Simulation summary

Ca4Nb2S9 (calcium niobium sulfide) (P6_3/m, #176) was studied in HSE, where its calculated energy band gap equals 2.48 eV.